Computed values

Within r2SCAN, monoclinic InAl3N2As2 (Cm) (remark: without LO-TO splitting) is found to have a maximum zone-center phonon frequency (no LO-TO splitting) of 520 1/cm.

tetragonal PdIn2 intermetallic (I4/mcm) was studied in r2SCAN (remark: without LO-TO splitting), where its maximum zone-center phonon frequency (no LO-TO splitting) equals 196 1/cm.

tetragonal CdHg2ZnS4 (cadmium mercury zinc sulfide) (I-42m) was studied in PBEsol (remark: without LO-TO splitting), where its maximum zone-center phonon frequency (no LO-TO splitting) equals 299 1/cm.

orthorhombic K2Au2Se3S (Amm2) was studied in PBEsol (remark: without LO-TO splitting), where its maximum zone-center phonon frequency (no LO-TO splitting) equals 308 1/cm.

Within PET-OMAD-S (machine-learned potential), orthorhombic Ag2GaAlO4 (silver gallium aluminum oxide) (Pmma) (remark: without LO-TO splitting) is found to have a maximum zone-center phonon frequency (no LO-TO splitting) of 710 1/cm.

tetragonal MgCu2GeTe4 (I-42m) (under 6 GPa pressure) was studied in PBEsol (remark: without LO-TO splitting), where its maximum zone-center phonon frequency (no LO-TO splitting) equals 298 1/cm.

Within Stillinger-Weber (force field), orthorhombic Hg3ZnSeTe3 (Pmm2) ((001) biaxial strain, ε = +2.4%) (remark: without LO-TO splitting) is found to have a maximum zone-center phonon frequency (no LO-TO splitting) of 253 1/cm.

hexagonal La2AgZn3 intermetallic (P-6m2) was studied in PET-OMAD-S (machine-learned potential) (remark: doubtful: it relaxed to a cell whose proportions differ from the given one's by over 8%; without LO-TO splitting), where its maximum zone-center phonon frequency (no LO-TO splitting) equals 156 1/cm.

Within CAM-B3LYP, tetragonal Cd2AsI (I-42d) (under 2 GPa pressure) (remark: without LO-TO splitting) is found to have a maximum zone-center phonon frequency (no LO-TO splitting) of 264 1/cm.

rhombohedral ordered CdSe0.2Te0.8 (R3m) ((0001) biaxial strain, ε = -2%) was studied in PBEsol (remark: without LO-TO splitting), where its maximum zone-center phonon frequency (no LO-TO splitting) equals 187 1/cm.

Ag3Ga (Pm-3m) was studied in r2SCAN (remark: without LO-TO splitting), where its maximum zone-center phonon frequency (no LO-TO splitting) equals 160 1/cm.

trigonal LaPbSbO6 (P312) ((11-20) biaxial strain, ε = -1%) was studied in PBEsol (remark: without LO-TO splitting), where its maximum zone-center phonon frequency (no LO-TO splitting) equals 641 1/cm.

tetragonal Sc3O4Br (P4/mmm) was studied in MACE-MPA-0 (machine-learned potential) (remark: without LO-TO splitting), where its maximum zone-center phonon frequency (no LO-TO splitting) equals 578 1/cm.

Within PBEsol, hexagonal MoNiGa intermetallic (P-62m) (remark: without LO-TO splitting) is found to have a maximum zone-center phonon frequency (no LO-TO splitting) of 254 1/cm.

Within MACE-MPA-0 (machine-learned potential), Fe3Si (Fm-3m) (-1.2% uniaxial strain along [110]) (remark: without LO-TO splitting) is found to have a maximum zone-center phonon frequency (no LO-TO splitting) of 303 1/cm.

Within PBEsol, hexagonal VCoGe (vanadium cobalt germanide) (P6_3/mmc) ((0001) biaxial strain, ε = -0.8%) (remark: without LO-TO splitting) is found to have a maximum zone-center phonon frequency (no LO-TO splitting) of 313 1/cm.